Compound; System; Theory; Remark; Result
a-In-Zn-O (cation ratio In:Zn = 1:1); "O atom (bonded to 3 In and 1 Zn; 3.50 Å from the defect) at an O vacancy with one H 4.1 Å away (charge -1; as H on metal; the missing O was bonded to 2 In and 2 Zn; the metals nearest to the vacant site are Zn at 1.6 Å, In at 1.8 Å, In at 2.5 Å, In at 3.1 Å and Zn at 3.3 Å)"; LAK on r2SCAN geometries; "such values missed their lab check; a learned potential made the glass; metals trap two of the electrons, and in HSE06 such forms are almost never as stable as charge +1"; ¹⁷O quadrupole coupling C_Q (eQV_zz/h) -1.66 MHz
SiO₂ layer on Si₀.₇₅Ge₀.₂₅(001) strained to match silicon in-plane; Si dangling bond (backed by two Si and one Ge, a centre of the Pb family) near the interface, 0.9 Å into the Si0.75Ge0.25 from interface 1, total charge +1, reaction: Si-H → bare Si + H on a nearby anion; HSE06 hybrid DFT; "one path at one site in one model; this method missed its lab check"; final-state energy vs. neutral passivated site plus a hole at EV of Si₀.₇₅Ge₀.₂₅ 1.89 eV
amorphous SiO₂ surface with 4.1 OH groups per nm²; "band of the Si-C stretch of CH2 bonded to C and Si (mixed with the skeletal bend at Si bonded to C, two Cl and O; one mode per cell) at the reacting site before the step O-H* + O-Si(nPr)Cl2* → (O)2Si(nPr)Cl* + HCl (earlier: Si(nPr)Cl3 binds at O-H and loses Cl as HCl), 1.5 nm² surface cell"; DFT (PBEsol); one small patch, and a learned potential made the glass; d_avg of the bonds involved in the stretching mode 1.844 Å
amorphous In-Ga-Zn-O (In:Ga:Zn = 10:1:1); "In atom (with a share of the trapped electrons; neighbours O at 2.19, 2.23, 2.27 and 2.29 Å; nearest metal In at 3.10 Å; 3.23 Å from the defect) at interstitial H (charge -1; as a hydroxyl; nearest metals In at 2.7 Å, In at 2.8 Å, Zn at 2.9 Å, In at 3.2 Å and In at 3.3 Å)"; r2SCAN meta-GGA; "a learned potential made the glass; it may ionize in a larger cell; metals trap two of the electrons, and in HSE06 such forms are almost never as stable as charge +1"; change in s-orbital occupation in the atomic sphere relative to the same atom in the defect-free structure 0.10
hydroxyl-covered monoclinic HfO₂(1̄11) with OH densities of 2.3 nm⁻² (terminal) and 2.3 nm⁻² (bridging); Cl atom (bonded to Si) of intact adsorbed SiCl2, coverage = 0.76/nm2; r2SCAN on r2SCAN+rVV10 geometries; at best metastable, as a reacted form is lower; "ground-state Bader charge of Cl -0.77 e; Bader charge on core-ionised Cl, counting the hole's positive charge 0.01 e; Bader electrons gained by the adsorbate upon core-hole creation (overestimates the charge transfer) 0.14"
interstitial-type H defect near the boundary of non-crystalline ZrO₂ on non-crystalline Al₂O₃; host a-ZrO₂, depth from interface 2: 4.2 Å, bonded neighbors: 1 O at q = +1, 2 Zr at q = -2; HSE06 hybrid DFT; "one site in one model; this method missed its lab check; includes rebonding"; mass-weighted atomic displacement on charge capture or emission, ΔQ (+1/-1) 11.2 amu^½ Å
oxidative attack of H₂O₂ on the Si–Si bond of Si(SiH₃)(OH)₂–SiH₃ (a cluster representing silicon) in water; 1 further explicit water, etchant at 1 mol/L, an alternative to the lowest path found, one-step oxidation; LC-ωPBE-D3(BJ)/SMD//B3LYP-D4; this method missed its lab check; largest free energy barrier at 25 °C measured from the reactants or any preceding minimum 147.2 kJ mol⁻¹
2H-WS₂; N-for-S substitution paired with the W vacancy (N(S)–V(W)), 2H polytype, at the measured lattice, charge 0, Cs symmetry, local vibrational mode: the 2nd highest of 2; DFT (PBEsol); -; wave number within the harmonic approximation 484 1/cm
baddeleyite (ZrO₂); Hf-for-Zr substitution paired with a Nb-for-Zr substitution (Hf(Zr)–Nb(Zr)), charge -1, spin 1, about C1 symmetry, nucleus: Nb with 7 O at 2.11 to 2.28 Å, part of the defect and with the most spin; HSE06 hybrid DFT; "transition-metal guests' couplings missed their lab check; much of the isotropic part may be the PAW potential's error; the PAW potential put a test molecule's isotropic part far off; the orbital term is left out, and may be large"; isotropic part of the ⁹³Nb hyperfine tensor -252 MHz
B1 MgO; B-for-Mg substitution paired with the O vacancy (B(Mg)–V(O)), charge 0, spin 1/2, about Cs symmetry, nucleus: O with 5 Mg at 1.96 to 2.05 Å, 2.81 Å from the atom with the most spin, mean of 2 alike; PBEsol on HSE06 geometries; -; "a_iso(¹⁷O) -26.3 MHz; uniaxial hyperfine constant b of the oxygen-17 nucleus (A∥ = a + 2b) -4.70 MHz; oxygen-17 quadrupole coupling constant (QCC) 1.52 MHz; spin-up minus spin-down electron count in the atom's Voronoi cell 0.038 electrons"
a-In-Zn-O (cation ratio In:Zn = 2:1); O atom (bonded to 2 In and 2 Zn at 1.94 to 2.17 Å), quenched sample no. 8, free of defects; r2SCAN with semicore states; "such values missed their lab check; a learned potential made the glass"; ¹⁷O quadrupole coupling C_Q (eQV_zz/h) 2.20 MHz
hydroxylated rutile SnO2(110), with 4.7 terminal OH and 4.7 bridging OH per nm²; ordered monolayer of the silanetriol C4H12O3Si (O-H* + R-Si(OH)3 → O-Si(OH)2R* + H2O, R = butyl), molecules packed at 3.11 per nm², 2 to a cell; BEEF-vdW on rev-vdW-DF2 geometries; "not checked against measurements; sensitive to the slab's thickness; the silanes aren't cross-linked; includes a rearrangement of the surface"; per-molecule reaction energy ΔEr (from the uncoated surface and gaseous reactant, ΔEr < 0 favorable) -0.44 eV